DFT results

Compound, Space group, Case, Theory, Remark, Result
Zr3ON, R-3, -, "Meep, on r2SCAN", -, dense-line contrast of the mask 96.4 %; mask-induced best-focus difference between two pitches 7.0 nm
LiSb₂Te₄, "R3̄m, No. 166", -, optB86b-vdW, -, ρ_calc 6.10 g/cm³; energy above the convex hull of competing phases 30 meV/atom; Fermi-level density of states 0.46 per eV per atom
ordered Hf₀.₇₅Zr₀.₂₅O₂, "P2, No. 3", (111̄)-oriented surface, r²SCAN, -, surface energy σ 1.47 J/m²
Ba4ZnO, Cmcm, -, "Meep, on r2SCAN", -, WGP extinction ratio at 193 nm 0.0 dB; wire-grid transmittance T at λ = 193 nm 15 %
pyrite-type GeO₂, -, "wavelength: 248, thickness: 2000, diameter: 50, bias: 3, gap: HSE06, bands: semilocal, permittivity: 4.8", "HSE06, with r2SCAN's spin-orbit correction", with an input set by hand, theoretical band gap energy E_g of the photodiode material 3.14 eV
strontium molybdenum oxide (Sr₃Mo₂O₇), "C2/c, No. 15", -, r2SCAN+U, -, total magnetic moment per atom 0.00 μB/atom
SrAl₂As₂O₇, "R32, No. 155", -, HSE06, without LO-TO splitting, highest-frequency Γ mode without LO–TO splitting 1050 cm-1
chromium vanadium telluride (Cr₂VTe₄), "C2/m, No. 12", -, r²SCAN, -, average volume per atom 25.1 Å^3/atom
ZnInON, Pca21, -, G0W0 with spin-orbit coupling, -, theoretical E_g 1.26 eV
Cs₂NdP₅O₁₅, "Cc, No. 9", (111̄)-oriented surface, r²SCAN, -, surface energy σ 0.55 J/m²
scandium indium oxide (Sc₃InO₂), "Pmmn, No. 59", (012)-oriented surface, r²SCAN, -, vacuum work function 3.70 eV
lanthanum vanadium oxide (LaVO₄), "I4₁/a, No. 88", -, r²SCAN, -, high-frequency dielectric constant ε_∞ (r2SCAN) 4.52